Computed values

formula & case & functional & remark & result \\
\hline
the reaction C6H6* → CHCHCHCHCHCH* on Ir(100) & - & harmonic transition-state theory on r2SCAN+rVV10//rev-vdW-DF2 & the same calculation in rev-vdW-DF2 missed its lab check on barriers & log10 k$_{fwd}$ (s⁻¹) at 200 °C -2.8; log10 k$_{fwd}$ (s⁻¹) at 300 °C -0.1; log10 k$_{fwd}$ (s⁻¹) at 400 °C 1.8; log10(k$_{rev}$/s⁻¹) at 300 °C 1.4; log10 of the reaction probability per incident gas molecule at 300 °C 0.0 \\
CCCC(a) → CCC(a) + C(a) on a tetragonal WSi$_{2}$(112) slab terminated by Si & - & harmonic transition-state theory on r2SCAN+rVV10//rev-vdW-DF2 & the same calculation in rev-vdW-DF2 missed its lab check on barriers; the surface itself rearranges & log10 k$_{fwd}$ (s⁻¹) at 200 °C -1.3; log10 k$_{fwd}$ (s⁻¹) at 300 °C 1.4; log10 k$_{fwd}$ (s⁻¹) at 400 °C 3.3; lg(k$_{rev}$/s⁻¹) at 300 °C, site-normalised, unit coverages 1.5 \\
reaction AlH3(N(CH3)3)* → AlH2(N(CH3)3)* + H* on Al/Ir-terminated IrAl(110) precovered with 2.9 PF3 per nm² & simulation cell of 1.02 nm² in the surface plane & harmonic transition-state theory on r2SCAN+rVV10//rev-vdW-DF2 & the same calculation in rev-vdW-DF2 missed its lab check on clean surfaces' barriers; a bond is so stretched that an adsorbate may be little more than its pieces; it may split as it lands; may be too fast, as any rise to the separated fragments isn't counted & log10 k$_{fwd}$ (s⁻¹) at 200 °C 11.4; log10 k$_{fwd}$ (s⁻¹) at 300 °C 11.7; log10 k$_{fwd}$ (s⁻¹) at 400 °C 11.9 \\
elementary step Ti(CH$_{3}$)Cl$_{3}$* ⟶ TiCl$_{3}$* + CH$_{3}$* on Al$_{3}$Ti(110) (Al termination) precovered with 7.1 CH$_{3}$/nm² & simulation cell of 1.4 nm² in the surface plane & harmonic transition-state theory on RPBE//rev-vdW-DF2 & an adsorbed state may be short-lived; the layer has a lower arrangement that the search missed; the saddle has no imaginary mode on a rigid slab; the program warned about an electronic state; the search may have missed a lower arrangement of the layer; the layer is metastable; a lower path may have been missed; may be too fast, as any rise to the separated fragments isn't counted; the reactant is unbound in this method, so this means little & log10 k$_{fwd}$ (s⁻¹) at 200 °C -10.1; log10 k$_{fwd}$ (s⁻¹) at 300 °C -6.2; log10 k$_{fwd}$ (s⁻¹) at 400 °C -3.5 \\